DFT results

ScCuCaTe3 (#63) by r2SCAN+rVV10 => formation energy -1.24 eV/atom